Q: What does r²SCAN+U give for monoclinic CrCsF6Sn in Cm?
A: The minimum chromium–fluorine bond distance d_min is 1.85 Å, the minimum tin–fluorine bond distance d_min is 2.21 Å and the minimum cesium–fluorine bond distance d_min is 2.97 Å.

Q: What does r²SCAN+U give for rhombohedral O6Pb3Pu in R-3?
A: The minimum plutonium–oxygen bond distance d_min is 2.02 Å and the minimum lead–oxygen bond distance d_min is 2.28 Å.

Q: What does r²SCAN+rVV10 give for monoclinic F8H11N in P21/c?
A: The minimum hydrogen–fluorine bond distance d_min is 0.96 Å and the minimum nitrogen–hydrogen bond distance d_min is 1.02 Å.

Task: estimate the r2SCAN result for tetragonal GaLa2P3Pt4 in P-4m2.
Answer: minimum platinum–phosphorus bond distance d_min 2.39 Å, minimum platinum–gallium bond distance d_min 2.49 Å and minimum lanthanum–phosphorus bond distance d_min 3.25 Å

Task: estimate the r2SCAN result for YAB (yttrium aluminium borate) in R32.
Answer: minimum boron–oxygen bond distance d_min 1.37 Å, minimum aluminum–oxygen bond distance d_min 1.86 Å and minimum yttrium–oxygen bond distance d_min 2.32 Å

Task: estimate the r2SCAN result for monoclinic Ag3Pd2 in P21/m.
Answer: minimum palladium–silver bond distance d_min 2.69 Å, Pd–Pd nearest-neighbor distance 2.70 Å and Ag–Ag nearest-neighbor distance 2.75 Å

Task: estimate the r2SCAN result for triclinic CdH2O6Pu in P1.
Answer: minimum oxygen–hydrogen bond distance d_min 0.97 Å, minimum plutonium–oxygen bond distance d_min 1.82 Å and minimum cadmium–oxygen bond distance d_min 2.13 Å

Task: estimate the r2SCAN result for SrMgAg2Ge in Imm2.
Answer: minimum silver–germanium bond distance d_min 2.59 Å, minimum magnesium–germanium bond distance d_min 2.69 Å and minimum strontium–germanium bond distance d_min 3.39 Å

Task: estimate the r²SCAN+rVV10 result for orthorhombic Br5In2MgNa in Cmc21.
Answer: minimum magnesium–bromine bond distance d_min 2.70 Å, minimum sodium–bromine bond distance d_min 2.74 Å and minimum indium–bromine bond distance d_min 3.12 Å

Task: estimate the r2SCAN result for rhombohedral As2CaHf in R-3m.
Answer: minimum hafnium–arsenic bond distance d_min 2.73 Å and minimum calcium–arsenic bond distance d_min 2.94 Å

Q: What does r2SCAN give for hexagonal AlNiTm in P-62m?
A: The minimum nickel–aluminum bond distance d_min is 2.49 Å and the minimum thulium–nickel bond distance d_min is 2.80 Å.

Task: estimate the r2SCAN result for orthorhombic Pt5RhZr2 in Pbam.
Answer: minimum zirconium–rhodium bond distance d_min 2.79 Å, minimum zirconium–platinum bond distance d_min 2.80 Å and Pt–Pt nearest-neighbor distance 2.82 Å

Q: What does r2SCAN give for triclinic Al2Au8La in P-1?
A: The minimum gold–aluminum bond distance d_min is 2.56 Å and the minimum lanthanum–gold bond distance d_min is 3.15 Å.

Q: What does r²SCAN+U give for orthorhombic CoPO4 (cobalt(III) phosphate) in Pna21?
A: The minimum phosphorus–oxygen bond distance d_min is 1.53 Å and the minimum cobalt–oxygen bond distance d_min is 1.83 Å.

Q: What does r2SCAN give for Zr9Cu2P4 in P4/mbm?
A: The minimum copper–phosphorus bond distance d_min is 2.33 Å, the minimum zirconium–phosphorus bond distance d_min is 2.70 Å and the minimum zirconium–copper bond distance d_min is 2.73 Å.

Q: What does r2SCAN give for tetragonal PtTa14 in P42/mnm?
A: The Ta–Ta nearest-neighbor distance is 2.62 Å and the minimum tantalum–platinum bond distance d_min is 2.70 Å.